Calculated properties

1. Ba5Ag3 (No. 193), point defect La(Ba) (14-fold site), 1 out of 20: r²SCAN substitutional energy 0.17 eV
2. W2AlGe3 (Amm2): GGA-PBEsol volume per atom 14.9 A^3/atom
3. CsBeBr3 (No. 36): GGA-PBEsol hole effective mass (harmonic mean over directions) 1.538 m0
4. Ag3Hg2In3Te8 (No. 81), point defect Cd(Hg) (site 1 of 2), 1 out of 4: HSE calculated largest energy gap near the Fermi level 0.718 eV, calculated HOMO-LUMO energy gap ΔE_HL 0.718 eV
5. CaHgI2 (No. 166): GGA-PBEsol (remark: doubtful: it relaxed to a cell whose proportions differ from the given one's by over 8%) calculated band-gap energy 2.96 eV
6. SrMgBi2 (No. 139): GGA-PBEsol calculated density 7.130 g/cc, average distance from each atom to its closest neighbor 3.174 Å, average distance from Sr to its 12 nearest neighbors 3.650 Å
7. Cd4FeOSe4 (No. 82): r²SCAN (remark: doubtful) D(E) averaged from about 0.2 eV below to about 0.2 eV above E_F 0.147 states/eV per atom
8. W4Mo5 (No. 139), vanadium replacing W, V doping level: 25%: r²SCAN D(E) averaged from about 0.4 eV below to about 0.4 eV above E_F 0.488 states/eV per atom
9. PtTe2 (No. 164): OFR2 D(E) averaged from about 0.4 eV below to about 0.4 eV above E_F 0.376 states/eV per atom
10. Ni3Cu2Al (No. 164): PET-OMat-S (machine-learned potential) minimum optical phonon frequency ω_min at the Γ point (imaginary modes negative) 108.4 cm⁻¹
11. TiMo5Al2 (P-4m2): r²SCAN length of lattice vector a 4.975 Å, length of lattice vector c 4.930 Å
12. NiAs-type AlP (No. 194), point defect Se(P), 1 out of 18: GGA-PBEsol (remark: doubtful) substitutional energy -0.77 eV